Simulation summary

At the HSE06 hybrid DFT level, tetragonal intermetallic SrCa₂Ga₂ [P4/mbm, tetragonal] shows a density of states N(E) averaged over approximately EF ± 0.4 eV of 0.570 states/eV per atom. At the LAK level, a neutral selenium monovacancy (site 3 of 5) in trigonal ZrPt₃Se₅Te₃ [P3m1, trigonal] (36-atom host supercell) shows a density of states N(E) averaged over approximately EF ± 0.4 eV of 0.321 states/eV per atom. According to N12, Bi substituting for V (next to 6 Se) in Mo2V2S3Se5 [P3m1] (1 in 6) has a density of states N(E) averaged over approximately EF ± 0.4 eV of 0.401 states/eV per atom, a DOS spin polarization near EF of -9.89 %, a total spin moment per cell of 1.892 Bohr magnetons and a maximum site-projected spin moment of 0.597 Bohr magnetons. According to BEEF-vdW, Sn substituting for Sb in SrPdSb [P63/mmc] (1 in 8) has a density of states N(E) averaged over approximately EF ± 0.4 eV of 0.710 states/eV per atom. At the HISS level, substitutional gallium on the indium site (site 1 of 2) in orthorhombic indium antimonide InSb [Cmcm, orthorhombic] (8.33% Ga substitution) (remark: doubtful: the k-mesh, or the interpolation on it, may be too coarse) shows a density of states N(E) averaged over approximately EF ± 0.4 eV of 0.302 states/eV per atom. According to BLYP, a neutral tantalum monovacancy in hexagonal intermetallic LaTa₆Sn₆ [P6/mmm, hexagonal] (26-atom host supercell) has a density of states N(E) averaged over approximately EF ± 0.4 eV of 0.536 states/eV per atom. According to MS-PBEl, neutral oxygen at an interstitial site in triclinic Ba₆PN₂ [P1̄, triclinic] (36-atom host supercell) has a density of states N(E) averaged over approximately EF ± 0.4 eV of 0.396 states/eV per atom. At the BEEF-vdW level, substitutional oxygen on the nitrogen site in rhombohedral manganese gallium nitride Mn₃GaN [R3̄m, rhombohedral] (1/7 substitution) shows a density of states N(E) averaged over approximately EF ± 0.4 eV of 0.770 states/eV per atom, a DOS spin polarization near EF of -13.10 %, a total spin moment per cell of 19.79 Bohr magnetons and a maximum site-projected spin moment of 1.033 Bohr magnetons. At the DFT (PBEsol) level, neutral lithium at an interstitial site in monoclinic In₂Ga₆N₇Sb [Pm, monoclinic] (32-atom host supercell) shows a density of states N(E) averaged over approximately EF ± 0.4 eV of 0.103 states/eV per atom. According to SCAN, substitutional phosphorus on the nitrogen site in trigonal hafnium molybdenum nitride HfMoN [P3m1, trigonal] (1/9 substitution) has a density of states N(E) averaged over approximately EF ± 0.4 eV of 0.404 states/eV per atom. According to r2SCAN meta-GGA, substitutional manganese on the molybdenum site (site 4 of 4) in hexagonal molybdenum ruthenium nitride Mo₃RuN₄ [P6̄m2, hexagonal] (16.7% Mn substitution) has a density of states N(E) averaged over approximately EF ± 0.4 eV of 0.467 states/eV per atom and a DOS spin polarization near EF of -5.36 %. According to r2SCAN+SOC, a neutral boron monovacancy (site 3 of 3) in orthorhombic molybdenum iridium boride Mo₂Ir₃B₅ [Imm2, orthorhombic] (50-atom host supercell) has a density of states N(E) averaged over approximately EF ± 0.4 eV of 0.349 states/eV per atom. At the r2SCAN meta-GGA level, a neutral aluminum monovacancy in tetragonal intermetallic Pt₅Al [P4/mmm, tetragonal] (54-atom host supercell) shows a density of states N(E) averaged over approximately EF ± 0.4 eV of 0.975 states/eV per atom. According to DFT (PBEsol), rhombohedral potassium ruthenium oxide KRuO₃ [R3̄, rhombohedral] has a density of states N(E) averaged over approximately EF ± 0.4 eV of 0.534 states/eV per atom. According to OFR2, Rh2Pt7 [P-31m] has a density of states N(E) averaged over approximately EF ± 0.4 eV of 1.586 states/eV per atom. According to r2SCAN+rVV10, a neutral Cu vacancy (site 2 of 3) in Pt2NiCu5 [Pbam] (32-atom cell) has a density of states N(E) averaged over approximately EF ± 0.4 eV of 0.732 states/eV per atom.